Simulation summary

A neutral tungsten monovacancy (VW) (site 2 of 2) in Ir$_{2}$RhW (Amm2, no. 38) (32 atoms per supercell, pure elements as reference) was studied in HSE06 hybrid DFT (remark: doubtful: it includes the strain energy of another functional's geometry), where its ΔE$_{f}$ equals 2.74 eV.
A neutral selenium monovacancy (VSe) (site 4 of 5) in Pb$_{2}$Se$_{5}$ (P1, no. 1) (35-atom cell, Pb-rich growth conditions) was studied in HSE06 hybrid DFT, where its ΔE$_{f}$ equals -0.08 eV.